Simulation summary

We ran GGA-PBEsol on the (100) face of Pb3Sn2SeTe4 (I4mm) (4.5 Å film) and found that its EA is 3.66 eV.